NbO₆Pb₂W in P4/mmm, tetragonal, P = 8 GPa | DFT-r2SCAN | density of electronic states g(E) within roughly 0.2 eV on either side of the Fermi level 0.332 states/eV per atom
ordered KBa₁.₅Sr₁.₅ in R3m, rhombohedral | AM05 | density of electronic states g(E) within roughly 0.2 eV on either side of the Fermi level 1.120 states/eV per atom